[DFT (PBEsol)] Ta4CrC4 (space group I4/m): calculated band-gap energy = 0.00 eV
[PET-MAD-S 1.6 (machine-learned potential)] TaC (space group P63/mmc), started as wurtzite: compression modulus = 243 GPa; vs experimental value: TaC (Fm-3m): bulk modulus = 330 GPa (298 K, isothermal)
[hybrid DFT (HSE06)] Sc2GaSb (space group Cmcm), -2.4% uniaxial strain along [001]: cell volume per atom = 22.5 A^3/atom
[DFT (r2SCAN)] MgCu3S2Se2 (space group R3m): calculated band-gap energy = 0.00 eV
[DFT (PBEsol)] Ta8Nb2Pd (space group C2/m), +0.8% uniaxial strain parallel to [010]: calculated band-gap energy = 0.00 eV
[vdW-DF2] Sc3BiO (space group Pm-3m): density of states N(E) averaged over approximately E_F ± 0.2 eV = 1.319 states/eV per atom
[WC] NiPd2 (space group C2/m), at p = 16 GPa: magnetization M = 0.44 μB per atom
[rMS-RPBEl] NaLiPb2S3 (space group Cm) (remark: doubtful): m_h* (harmonic average over directions) = 0.396 m_0
[DFT (PBEsol)] ordered W0.75Mo0.25O3 (space group I4mm): onset energy of strong light absorption (abs. coeff. 10/μm) = 1.827 eV, 193 nm refractive index = 1.511
[HSE12s] rock-salt NpS, +2.4% (001) biaxial strain, out-of-plane dimension fixed: calculated band-gap energy = 0.00 eV
[RPA@r2SCAN] ZnGeN2 (space group R3m): E_f = -0.11 eV atom⁻¹
[hybrid DFT (HSE06)] HfAlPd6 (space group P4/mmm): density of states N(E) averaged over approximately E_F ± 0.4 eV = 0.319 states/eV per atom
[DFT (PBEsol)] NbAg5Zn4 (space group P4/mmm): density of states N(E) averaged over approximately E_F ± 0.2 eV = 0.403 states/eV per atom
[HSE06+D3(BJ)] Ga2NP (space group Pmma) (remark: doubtful: the cells may differ in a second way, such as a distortion that only some of them made, so their differences needn't come from the stated change): calculated band-gap energy = 0.38 eV
[DFT (PBEsol)] VCd12 (space group Im-3): magnetization M = 0.20 μB per atom
[DFT (r2SCAN)] LiRu2P (space group Cmcm): cell volume per atom = 12.8 A^3/atom
[DFT (r2SCAN)] CoPt2Pd (space group P4/mmm): density of states N(E) averaged over approximately E_F ± 0.2 eV = 0.830 states/eV per atom, average v_F = 4.752 10⁵ m/s, spin polarization ratio near the Fermi energy = -46.52 %, highest spin magnetic moment among all atomic sites = 2.215 μB
[hybrid DFT (HSE06)] WTiSe4 (space group Cmmm): density of states N(E) averaged over approximately E_F ± 0.2 eV = 0.539 states/eV per atom
[DFT (r2SCAN)] Ag2HfSeO6 (space group R3), constrained to the Ag2HfTeO6 lattice: calculated E_g^dir = 0.614 eV
[DFT (LDA)] HfZrTiSe6 (space group P312): density of states N(E) averaged over approximately E_F ± 0.2 eV = 0.145 states/eV per atom
[MVS] RaCaScSbO6 (space group F-43m) (remark: doubtful): m_h* (harmonic average over directions) = 1.259 m_0
[optB88-vdW] Y2Pt2O5 (space group P42/m) (remark: doubtful: it includes the strain energy of another functional's geometry): E_f = -2.54 eV atom⁻¹
[DFT (r2SCAN)] SrGaTaS5 (space group C2/c): E_f = -1.31 eV atom⁻¹
[r2SCAN+D3(BJ)] MgAu2F12 (space group P-4m2), at 0.5 GPa: a-axis lattice constant = 5.900 Å, lattice parameter c = 6.347 Å, mass density = 4.857 g/cc, nearest-neighbor distance averaged over all atoms = 1.945 Å, shortest F–neighbor distance in the first coordination shell = 1.902 Å, longest F bond length in the first coordination shell = 1.932 Å
[DFT (r2SCAN)] Ni9ZnAs2 (space group P4/mmm): cell volume per atom = 11.1 A^3/atom
[TPSS] Mg2ZrSnO6 (space group R3): E_f = -2.70 eV atom⁻¹
[DFT (r2SCAN)] RhPt8 (space group I4/mmm), -0.75% uniaxial strain along [001]: a-axis lattice constant = 8.358 Å, lattice parameter c = 3.890 Å, mass density = 20.33 g/cc, nearest-neighbor distance averaged over all atoms = 2.758 Å, shortest Pt–neighbor distance in the first coordination shell = 2.756 Å, longest Pt bond length in the first coordination shell = 2.815 Å
[DFT (PBEsol)] Fe6CoMn2Ni3 (space group P4mm), constrained to the Fe6CoPt2Ni3 lattice (remark: doubtful): density of states N(E) averaged over approximately E_F ± 0.4 eV = 1.175 states/eV per atom, spin polarization ratio near the Fermi energy = -29.15 %, highest spin magnetic moment among all atomic sites = 2.738 μB
[BEEF-vdW] LaNi4Al2 (space group I4/mmm): E_f = -0.50 eV atom⁻¹
[DFT (PBEsol)] Cr3As (space group Pm-3n): cell volume per atom = 11.6 A^3/atom
[rev-vdW-DF2] CF5NS2 (space group P-1), -1% biaxial strain in the (100) plane (remark: doubtful): m_h* (harmonic average over directions) = 5.465 m_0
[PET-MAD-S 1.6+D3(BJ) (machine-learned potential)] InGa2Al3Sb6 (space group R3): C44 = 21.99 GPa, Hill-averaged Poisson ratio = 0.274, Vickers hardness H_V from an empirical formula = 4.050 GPa, v_L (polycrystal) = 4.165 km s⁻¹, polycrystalline shear wave velocity = 2.322 km s⁻¹, elastic-constant Debye temperature T_D = 248.7 K